DFT results

crystal & symmetry & functional & density of states within about 0.2 eV of the Fermi level [states/eV per atom] & spin polarisation near the Fermi level [%] & largest spin moment on one atom [μB] \\
\hline
tetragonal DyCoSi3 & #107 & HSE12s & 1.020 & -79.15 & 4.773 \\